DFT results

NiAg8 (I4/mmm)
functional: hybrid DFT (HSE06)
remark: doubtful: it includes the strain energy of another functional's geometry
enthalpy of formation: 0.10 eV atom⁻¹